DFT results

GePdS₃ (No. 12), Ge_Pd, in the growth that favours it most; r²SCAN+rVV10 with HSE06 band edges (remark: further charges may be stable); formation energy with the Fermi level at midgap: 0.60 eV